Simulation summary

a Si dangling bond (backed by two Si and one Ge) near the interface of SiO2 on Si0.75Ge0.25(110) strained to Si, 0.8 Å into the Si0.75Ge0.25 from interface 2, total charge +1, reaction: Si-H → bare Si + H in a nearby bond by hybrid DFT (HSE06) (remark: one path at one site in one model; an end point may not be fully relaxed; more than one step, with one saddle converged; this method missed its lab check) → transition-state energy relative to the neutral passivated site and a hole at the valence-band top of Si0.75Ge0.25 2.46 eV